Simulation summary

1. Nb2C in P-3m1, electrons: r²SCAN with spin–orbit coupling (remark: The undoped crystal's own electrons and holes change the coefficient by 10 μV/K or more up to 10²¹ per cm³ at 300 K, up to 10²¹ at 600 K and up to 10²¹ at 900 K, and the second set's often at heavier doping and lower temperature too. Those values hang on the overlap, and on giving electrons and holes the same relaxation time. r2SCAN can close a real gap. HSE06 gives these bands no gap) thermopower S with 1e+18 carriers/cm³ at 600 K -38 μV/K, thermopower S with 1e+19 carriers/cm³ at 600 K -38 μV/K, thermopower S with 1e+20 carriers/cm³ at 600 K -38 μV/K, thermopower S with 1e+21 carriers/cm³ at 600 K -41 μV/K
2. Ca3Ga2N4 in C2/c, holes: HSE06 with spin–orbit coupling thermopower S with 1e+18 carriers/cm³ at 600 K 584 μV/K, thermopower S with 1e+19 carriers/cm³ at 600 K 387 μV/K, thermopower S with 1e+20 carriers/cm³ at 600 K 204 μV/K, thermopower S with 1e+21 carriers/cm³ at 600 K 95 μV/K
3. RuBi4I2 in I4/m, electrons: r²SCAN with spin–orbit coupling (remark: The undoped crystal's own electrons and holes change the coefficient by 10 μV/K or more up to 10¹⁸ per cm³ at 600 K and up to 10¹⁹ at 900 K, and the second set's often at heavier doping and lower temperature too. Those values hang on the gap, and on giving electrons and holes the same relaxation time. r2SCAN usually makes a gap too narrow. HSE06 gives these bands a gap of 0.83 eV) thermopower S with 1e+18 carriers/cm³ at 600 K -492 μV/K, thermopower S with 1e+19 carriers/cm³ at 600 K -422 μV/K, thermopower S with 1e+20 carriers/cm³ at 600 K -236 μV/K, thermopower S with 1e+21 carriers/cm³ at 600 K -69 μV/K
4. As2Se3 in C2/m, electrons: r²SCAN with spin–orbit coupling (remark: The undoped crystal's own electrons and holes change the coefficient by 10 μV/K or more up to 10¹⁹ per cm³ at 900 K, and the second set's often at heavier doping and lower temperature too. Those values hang on the gap, and on giving electrons and holes the same relaxation time. r2SCAN usually makes a gap too narrow. HSE06 gives these bands a gap of 1.03 eV) thermopower S with 1e+18 carriers/cm³ at 600 K -532 μV/K, thermopower S with 1e+19 carriers/cm³ at 600 K -341 μV/K, thermopower S with 1e+20 carriers/cm³ at 600 K -164 μV/K, thermopower S with 1e+21 carriers/cm³ at 600 K -69 μV/K
5. YScO3 in R-3, holes: r²SCAN with spin–orbit coupling thermopower S with 1e+18 carriers/cm³ at 600 K 871 μV/K, thermopower S with 1e+19 carriers/cm³ at 600 K 672 μV/K, thermopower S with 1e+20 carriers/cm³ at 600 K 474 μV/K, thermopower S with 1e+21 carriers/cm³ at 600 K 276 μV/K
6. enargite-type Cu3PS4, electrons: HSE06 with spin–orbit coupling thermopower S with 1e+18 carriers/cm³ at 600 K -692 μV/K, thermopower S with 1e+19 carriers/cm³ at 600 K -494 μV/K, thermopower S with 1e+20 carriers/cm³ at 600 K -299 μV/K, thermopower S with 1e+21 carriers/cm³ at 600 K -119 μV/K
7. ordered MgTe0.25Se0.75 in R3m, electrons: HSE06 with spin–orbit coupling thermopower S with 1e+18 carriers/cm³ at 600 K -383 μV/K, thermopower S with 1e+19 carriers/cm³ at 600 K -195 μV/K, thermopower S with 1e+20 carriers/cm³ at 600 K -62 μV/K
8. Ca2BiScO6 in P2_1/c, electrons: r²SCAN with spin–orbit coupling thermopower S with 1e+18 carriers/cm³ at 600 K -599 μV/K, thermopower S with 1e+19 carriers/cm³ at 600 K -404 μV/K, thermopower S with 1e+20 carriers/cm³ at 600 K -226 μV/K, thermopower S with 1e+21 carriers/cm³ at 600 K -100 μV/K